Computed values

Within DFT (PBEsol), Li5InO4 (C2/m) is found to have a low-frequency dielectric constant of 8.2.